With hybrid DFT (HSE06), we obtain for Au on Si's site in β-Si3N4 in P63/m (net spin 0 μB at charge -1 and 1 μB at charge -2, in a metastable form at charge -1) a configuration coordinate displacement ΔQ for the -1/-2 transition of 2.30 amu^½ Å and a maximum atomic displacement between charge states -1 and -2 of 0.20 angstrom.